Computed values

We ran DFT (PBEsol) on the (11-20) surface of Cd3Hg2SeTe4 [R3m] (6.8 Å film) and found that its surface energy γ is 0.25 J/m².